Simulation summary

## Cu2MgSiSe3S (space group Cm)
r²SCAN with independent particles and HSE06's gap, at 589 nm results
refractive-index anisotropy Δn at 589 nm (when below the direct energy gap): 0.130
refractive index n at 589 nm (below the direct band gap): 2.74